DFT results

Calculations on a neutral Nb vacancy in Nb2MoN3 (space group P-6m2) (24-atom cell) with GGA-PBEsol (remark: doubtful) yield a density of states within about 0.4 eV of the Fermi energy of 0.353 states/eV per atom.

Calculations on a (11-20) slab of rhombohedral Li2HCl (space group R-3m) (15.0 Å thick film) with r2SCAN meta-GGA yield an electron affinity χ of 1.4 eV.

With r2SCAN meta-GGA, we obtain for a (0 0 1) slab of tetragonal BaO2 (6.9 Å thick film) a γ_surf of 0.3 J m-2.

Calculations on a (11-20) slab of hexagonal TaNbC2 (space group P-6m2) (9.2 Å thick film) with GGA-PBEsol yield a γ_surf of 2.5 J m-2.

With SevenNet-l3i5 (machine-learned potential), we obtain for orthorhombic BaCa2As2 (space group Cmc2_1) an incompressibility of 34 GPa.

Calculations on a (10-10) slab of GaAs (t ≈ 10 Å, outermost As atoms replaced with P) with GGA-PBE yield an electron affinity χ of 3.9 eV.

With GGA-PBEsol, we obtain for As at the S position (site 1 of 6) in trigonal HgZnS2 (space group P3m1) (1-in-18 replacement) a computed energy of the lowest unoccupied state relative to the highest occupied state of 0.000 eV.

Calculations on a (11-20) slab of trigonal InGaAlAs3 (space group P3m1) (6.2 Å thick film) with GGA-PBEsol yield a computed energy band gap of 0.4 eV.

With r2SCAN meta-GGA, we obtain for a neutral O vacancy in anti-K2NiF4-type Ca4Sb2O (35-atom supercell, referenced to the pure elements) a ΔE_f of 6.7 eV.

Calculations on a (11-20) slab of rhombohedral NiZnSe2 (space group R-3m) (3.6 Å thick film) with r2SCAN meta-GGA yield a γ_surf of 0.5 J m-2.

Calculations on a (1 1 0) slab of fluorite-type PtAl2 (6.3 Å thick film) with GGA-PBE yield a workfunction of 4.5 eV.

Calculations on the (111) surface of L12 Fe3Pd (space group Pm-3m) (6.5 Å film) with GGA-PBE yield a net magnetic moment μ of 2.3 μ_B/atom.

With GGA-PBEsol, we obtain for a (10-10) slab of ZnS (t ≈ 10 Å, outermost S atoms replaced with O) an electron affinity χ of 4.0 eV.

Calculations on a (0 1 0) slab of orthorhombic Ga3As2Sb (space group Imm2) (6.2 Å thick film) with GGA-PBEsol yield an average nearest-neighbor distance of 2.497 Å, a z_max − z_min of the slab's atomic positions of 4.596 Å and a minimum interatomic distance of 2.467 Å.

With DFT-LDA, we obtain for a neutral W self-interstitial in monoclinic W2Mo2Se5Te3 (space group Cm) (24-atom supercell, referenced to the pure elements) (remark: doubtful: it includes the strain energy of another functional's geometry) a ΔE_f of 4.1 eV.

Calculations on Pb at the Al position (next to 2 Ag and 10 Al) in monoclinic AgAl6 (space group C2/m) (Pb doping level: 8.33%) with GGA-PBEsol yield a density of states within about 0.4 eV of the Fermi energy of 0.360 states/eV per atom.